At the LAK with a full core hole on r2SCAN geometries level, an O atom (neighbours In at 2.00 Å (which has 5 O), In at 2.12 Å (5 O), In at 2.15 Å (6 O)) in amorphous In-Ga-Zn oxide (In:Ga:Zn = 4:1:1) (defect-free, quenched sample 6, 1 eV broadening, energy scale calibrated to ZnO's measured peak) (remark: such values missed their lab check; a learned potential made the glass) shows a leading-edge position of the O K-edge XAS at σ_abs = 0.25 Mb of 530.87 eV, a center of gravity of the O K-edge absorption from 528 to 548 eV of 538.49 eV, a position of the 1st of 4 absorption peaks at the O K edge of 533.1 eV, an absorption peak position E_peak at the O K edge (peak 2 of 4) of 535.7 eV, an energy of the 3rd of 4 peaks in the O K-edge XAS spectrum of 538.2 eV and an O K-edge NEXAFS peak position (4th of 4) of 545.6 eV. According to LAK with a full core hole on r2SCAN geometries, an O atom (neighbours Zn at 1.88 Å (which has 4 O), Zn at 1.98 Å (4 O), Zn at 2.12 Å (4 O), In at 2.30 Å (6 O)) in a-In-Zn-O (cation ratio In:Zn = 1:5) (defect-free, quenched sample 3, 1 eV broadening, energy scale calibrated to ZnO's measured peak) (remark: such values missed their lab check; a learned potential made the glass) has a leading-edge position of the O K-edge XAS at σ_abs = 0.25 Mb of 531.38 eV, a center of gravity of the O K-edge absorption from 528 to 548 eV of 538.55 eV, a position of the 1st of 3 absorption peaks at the O K edge of 534.1 eV, an absorption peak position E_peak at the O K edge (peak 2 of 3) of 536.8 eV and an energy of the 3rd of 3 peaks in the O K-edge XAS spectrum of 541.1 eV. At the LAK with a full core hole on r2SCAN geometries level, an O atom (neighbours Zn at 1.94 Å (which has 4 O), Zn at 1.95 Å (4 O), In at 2.08 Å (5 O)) in a-In-Zn-O (cation ratio In:Zn = 2:1) (defect-free, quenched sample 7, 1 eV broadening, energy scale calibrated to ZnO's measured peak) (remark: such values missed their lab check; a learned potential made the glass) shows a leading-edge position of the O K-edge XAS at σ_abs = 0.25 Mb of 531.23 eV, a center of gravity of the O K-edge absorption from 528 to 548 eV of 538.41 eV, a position of the 1st of 4 absorption peaks at the O K edge of 533.4 eV, an absorption peak position E_peak at the O K edge (peak 2 of 4) of 536.2 eV, an energy of the 3rd of 4 peaks in the O K-edge XAS spectrum of 538.4 eV and an O K-edge NEXAFS peak position (4th of 4) of 547.1 eV. At the LAK with a full core hole on r2SCAN geometries level, an O atom (neighbours Ga at 1.80 Å (which has 4 O), Zn at 1.94 Å (4 O), Zn at 1.99 Å (5 O); 3.3 Å from the defect) at an O vacancy (charge 0; the missing O was bonded to 2 In, 1 Ga and 1 Zn; nearest metals Ga at 1.5 Å, Zn at 1.8 Å, In at 2.0 Å, In at 2.5 Å and Zn at 3.3 Å) in a-InGaZnO4 (cooling rate 3 K/ps) (1 eV broadening, energy scale calibrated to ZnO's measured peak) (remark: such values missed their lab check; a learned potential made the glass) shows a leading-edge position of the O K-edge XAS at σ_abs = 0.25 Mb of 531.88 eV, a center of gravity of the O K-edge absorption from 528 to 548 eV of 538.71 eV, a position of the 1st of 3 absorption peaks at the O K edge of 534.4 eV, an absorption peak position E_peak at the O K edge (peak 2 of 3) of 538.0 eV and an energy of the 3rd of 3 peaks in the O K-edge XAS spectrum of 544.0 eV. According to LAK with a full core hole on r2SCAN geometries, an O atom (neighbours Ga at 1.89 Å (which has 4 O), Zn at 1.91 Å (3 O), Ga at 2.03 Å (3 O); 2.69 Å from the defect) at an O vacancy (charge 0; the missing O was bonded to 2 Ga and 1 Zn; nearest metals Ga at 1.5 Å, Ga at 1.7 Å, Zn at 2.6 Å, Zn at 3.2 Å and Ga at 3.6 Å) in a-Ga-Zn-O (cation ratio Ga:Zn = 2:1) (1 eV broadening, energy scale calibrated to ZnO's measured peak) (remark: such values missed their lab check; a learned potential made the glass) has a leading-edge position of the O K-edge XAS at σ_abs = 0.25 Mb of 531.92 eV, a center of gravity of the O K-edge absorption from 528 to 548 eV of 538.34 eV, a position of the 1st of 2 absorption peaks at the O K edge of 533.1 eV and an absorption peak position E_peak at the O K edge (peak 2 of 2) of 536.4 eV. According to LAK with a full core hole on r2SCAN geometries, an O atom (neighbours Ga at 1.86 Å (which has 4 O), Zn at 1.95 Å (4 O), Zn at 1.97 Å (4 O), Zn at 2.00 Å (4 O)) in amorphous In-Ga-Zn oxide (In:Ga:Zn = 1:1:2) (defect-free, quenched sample 7, 1 eV broadening, energy scale calibrated to ZnO's measured peak) (remark: such values missed their lab check; a learned potential made the glass) has a leading-edge position of the O K-edge XAS at σ_abs = 0.25 Mb of 532.84 eV, a center of gravity of the O K-edge absorption from 528 to 548 eV of 539.12 eV, a position of the 1st of 3 absorption peaks at the O K edge of 535.5 eV, an absorption peak position E_peak at the O K edge (peak 2 of 3) of 537.6 eV and an energy of the 3rd of 3 peaks in the O K-edge XAS spectrum of 544.3 eV. At the r2SCAN with a full core hole level, the O atom (of those within 4 Å) whose 1s level changes most at an O vacancy (charge +2) in a-In–Ga–Zn–O with cation ratio In:Ga:Zn = 1:1:4 (remark: such values missed their lab check; a learned potential made the glass; some sites include a lasting rearrangement of the glass) shows an O K-edge XAS onset energy averaged over the 4 sites coordinated by 4 Zn (at a cross section of 0.25 Mb, broadened by 1 eV, aligned to the experimental ZnO peak) of 531.89 eV, a site-averaged O K-edge XANES centroid (24 sites, range 528–548 eV, broadening 1 eV, aligned to the experimental ZnO peak) of 538.45 eV, a min E_centroid across 24 sites for O K-edge XAS (528–548 eV, 1 eV broadening, calibrated on the measured ZnO peak) of 537.81 eV, a highest of 24 site-resolved oxygen K-edge absorption centroids (taken from 528 to 548 eV, spectra broadened by 1 eV and calibrated to the experimental ZnO peak) of 538.87 eV, a dispersion (1 s.d.) of oxygen K-edge X-ray absorption centroids across 24 sites of 0.22 eV and a centre of gravity of the oxygen K-edge absorption spectrum in the range 528–548 eV (broadened by 1 eV, calibrated to the experimental ZnO peak), mean for the 4 sites with 1 Ga and 3 Zn nearest neighbours of 538.51 eV. According to r2SCAN with a full core hole, an O atom (neighbours Zn at 1.95 Å (which has 4 O), Zn at 1.96 Å (4 O), In at 2.10 Å (3 O), In at 2.51 Å (5 O); 2.86 Å from the defect) at an O vacancy (charge 0; the missing O was bonded to 1 In and 2 Zn; nearest metals In at 1.2 Å, Zn at 1.8 Å, Zn at 1.8 Å, In at 3.4 Å and Zn at 3.5 Å) in amorphous In-Zn oxide (In:Zn = 1:1) (1 eV broadening, energy scale calibrated to ZnO's measured peak) (remark: such values missed their lab check; a learned potential made the glass) has a leading-edge position of the O K-edge XAS at σ_abs = 0.25 Mb of 531.57 eV, a center of gravity of the O K-edge absorption from 528 to 548 eV of 538.45 eV, a position of the 1st of 5 absorption peaks at the O K edge of 532.7 eV, an absorption peak position E_peak at the O K edge (peak 2 of 5) of 534.5 eV, an energy of the 3rd of 5 peaks in the O K-edge XAS spectrum of 537.1 eV and an O K-edge NEXAFS peak position (4th of 5) of 543.6 eV. According to r2SCAN with half a core hole, an O atom (of a hydroxyl; neighbours Ga at 1.88 Å (which has 4 O), Ga at 1.94 Å (5 O); H at 0.976 Å; 0.98 Å from the defect) at interstitial H (charge +1; as a hydroxyl; nearest metals Ga at 2.5 Å, Ga at 2.5 Å, Ga at 2.8 Å, Ga at 2.9 Å and Ga at 3.2 Å) in Ga2O3 (amorphous) (1 eV broadening, energy scale calibrated to ZnO's measured peak) (remark: such values missed their lab check; a learned potential made the glass; includes a lasting rearrangement of the glass) has a leading-edge position of the O K-edge XAS at σ_abs = 0.25 Mb of 534.55 eV, a center of gravity of the O K-edge absorption from 528 to 548 eV of 540.48 eV, a position of the 1st of 3 absorption peaks at the O K edge of 536.3 eV, an absorption peak position E_peak at the O K edge (peak 2 of 3) of 539.1 eV and an energy of the 3rd of 3 peaks in the O K-edge XAS spectrum of 543.4 eV. At the LAK with a full core hole on r2SCAN geometries level, an O atom (neighbours Zn at 1.89 Å (which has 2 O), Zn at 1.92 Å (4 O), Zn at 1.95 Å (4 O); 2.8 Å from the defect) at an O vacancy (charge 0; the missing O was bonded to 4 Zn; nearest metals Zn at 1.4 Å, Zn at 1.4 Å, Zn at 1.7 Å, Zn at 3.1 Å and Zn at 3.4 Å) in a-Ga-Zn-O (cation ratio Ga:Zn = 1:2) (1 eV broadening, energy scale calibrated to ZnO's measured peak) (remark: such values missed their lab check; a learned potential made the glass) shows a leading-edge position of the O K-edge XAS at σ_abs = 0.25 Mb of 531.07 eV, a center of gravity of the O K-edge absorption from 528 to 548 eV of 538.41 eV, a position of the 1st of 3 absorption peaks at the O K edge of 533.6 eV, an absorption peak position E_peak at the O K edge (peak 2 of 3) of 536.1 eV and an energy of the 3rd of 3 peaks in the O K-edge XAS spectrum of 539.9 eV. At the r2SCAN with a full core hole level, an O atom (neighbours Ga at 1.83 Å (which has 4 O), Zn at 2.03 Å (5 O), In at 2.14 Å (5 O)) in a-In–Ga–Zn–O with cation ratio In:Ga:Zn = 1:3:2 (defect-free, quenched sample 6, 1 eV broadening, energy scale calibrated to ZnO's measured peak) (remark: such values missed their lab check; a learned potential made the glass) shows a leading-edge position of the O K-edge XAS at σ_abs = 0.25 Mb of 531.50 eV, a center of gravity of the O K-edge absorption from 528 to 548 eV of 538.27 eV, a position of the 1st of 3 absorption peaks at the O K edge of 533.5 eV, an absorption peak position E_peak at the O K edge (peak 2 of 3) of 536.7 eV and an energy of the 3rd of 3 peaks in the O K-edge XAS spectrum of 541.1 eV. At the r2SCAN with half a core hole level, an O atom (neighbours Zn at 1.95 Å (which has 4 O), In at 2.16 Å (5 O), In at 2.17 Å (6 O), In at 2.47 Å (5 O)) in a-In-Zn-O (cation ratio In:Zn = 5:1) (defect-free, quenched sample 5, 1 eV broadening, energy scale calibrated to ZnO's measured peak) (remark: such values missed their lab check; a learned potential made the glass) shows a leading-edge position of the O K-edge XAS at σ_abs = 0.25 Mb of 531.55 eV, a center of gravity of the O K-edge absorption from 528 to 548 eV of 538.28 eV, a position of the 1st of 3 absorption peaks at the O K edge of 534.3 eV, an absorption peak position E_peak at the O K edge (peak 2 of 3) of 538.5 eV and an energy of the 3rd of 3 peaks in the O K-edge XAS spectrum of 546.4 eV. At the r2SCAN with half a core hole level, an O atom (neighbours In at 2.18 Å (which has 5 O), In at 2.26 Å (6 O), In at 2.28 Å (6 O), In at 2.32 Å (5 O); 2.53 Å from the defect) at an O vacancy (charge +2; the missing O was bonded to 4 In; nearest metals In at 2.3 Å, In at 2.4 Å, In at 2.6 Å, In at 2.7 Å and Ga at 3.3 Å) in a-In–Ga–Zn–O with cation ratio In:Ga:Zn = 3:2:1 (1 eV broadening, energy scale calibrated to ZnO's measured peak) (remark: such values missed their lab check; a learned potential made the glass; the structure isn't a minimum in HSE06) shows a leading-edge position of the O K-edge XAS at σ_abs = 0.25 Mb of 530.76 eV, a center of gravity of the O K-edge absorption from 528 to 548 eV of 538.16 eV, a position of the 1st of 3 absorption peaks at the O K edge of 532.9 eV, an absorption peak position E_peak at the O K edge (peak 2 of 3) of 536.0 eV and an energy of the 3rd of 3 peaks in the O K-edge XAS spectrum of 539.2 eV. According to r2SCAN with half a core hole, an O atom (neighbours Ga at 1.83 Å (which has 4 O), Ga at 1.86 Å (5 O), Zn at 2.24 Å (4 O)) in amorphous In-Ga-Zn oxide (In:Ga:Zn = 2:3:1) (defect-free, quenched sample 2, 1 eV broadening, energy scale calibrated to ZnO's measured peak) (remark: such values missed their lab check; a learned potential made the glass) has a leading-edge position of the O K-edge XAS at σ_abs = 0.25 Mb of 532.49 eV, a center of gravity of the O K-edge absorption from 528 to 548 eV of 538.90 eV, a position of the 1st of 2 absorption peaks at the O K edge of 534.3 eV and an absorption peak position E_peak at the O K edge (peak 2 of 2) of 537.2 eV. According to r2SCAN with a full core hole, an O atom (of a hydroxyl; neighbours In at 2.12 Å (which has 5 O), In at 2.19 Å (6 O); H at 0.988 Å; 0.99 Å from the defect) at interstitial H (charge +1; as a hydroxyl; nearest metals In at 2.5 Å, In at 2.6 Å, In at 2.7 Å, In at 2.8 Å and In at 3.0 Å) in In2O3 (amorphous) (1 eV broadening, energy scale calibrated to ZnO's measured peak) (remark: such values missed their lab check; a learned potential made the glass) has a leading-edge position of the O K-edge XAS at σ_abs = 0.25 Mb of 533.02 eV, a center of gravity of the O K-edge absorption from 528 to 548 eV of 539.40 eV, a position of the 1st of 3 absorption peaks at the O K edge of 534.5 eV, an absorption peak position E_peak at the O K edge (peak 2 of 3) of 537.0 eV and an energy of the 3rd of 3 peaks in the O K-edge XAS spectrum of 540.6 eV. According to r2SCAN with half a core hole, an O atom (neighbours Ga at 1.83 Å (which has 4 O), Ga at 1.92 Å (5 O), Zn at 1.93 Å (5 O)) in amorphous Ga-Zn oxide (Ga:Zn = 1:1) (defect-free, quenched sample 1, 1 eV broadening, energy scale calibrated to ZnO's measured peak) (remark: such values missed their lab check; a learned potential made the glass) has a leading-edge position of the O K-edge XAS at σ_abs = 0.25 Mb of 532.64 eV, a center of gravity of the O K-edge absorption from 528 to 548 eV of 539.35 eV, a position of the 1st of 4 absorption peaks at the O K edge of 535.1 eV, an absorption peak position E_peak at the O K edge (peak 2 of 4) of 537.0 eV, an energy of the 3rd of 4 peaks in the O K-edge XAS spectrum of 539.5 eV and an O K-edge NEXAFS peak position (4th of 4) of 543.8 eV.